DFT results

According to DFT-r2SCAN, Cu2Pd2Pt (space group Pm, no. 6) (remark: doubtful: it includes the strain energy of another functional's geometry) has an energy relative to the composition-weighted average of Pt3Cu2 and Pd3Cu2 in their R-3m forms of -7.362 meV/atom.